First-principles data

Calculations on Ta3NbSe8 [R3m, no. 160] with TM (remark: doubtful: it includes the strain energy of another functional's geometry) yield a mixing enthalpy with respect to R3m TaSe2 and R3m NbSe2 of -1.008 meV per atom.